DFT results

H2O adsorbate on a clean bixbyite Y2O3(111) slab, undissociated, 0.52 molecules/nm²; r²SCAN+rVV10 (remark: at best metastable, as a reacted form is lower in r2SCAN+rVV10); shortest bond length between an O atom of the adsorbate and an Y atom of the surface: 2.46 Å; shortest bond length between an H atom of the adsorbate and an Y atom of the surface: 2.40 Å; minimum H···O distance of the O–H···O hydrogen bonds donated by the adsorbate: 1.59 Å; largest change in O-H bond length on adsorption: 0.065 Å